At the r²SCAN level, the H-Li pair (H(i)–Li(Be)) in bromellite (BeO) (charge 0, atom: Li with 1 H at 1.68 Å, 4 O at 1.73 to 1.87 Å and 3 Be at 2.16 to 2.19 Å, part of the defect) shows a Bader charge of Li (ground state) of 0.79 e.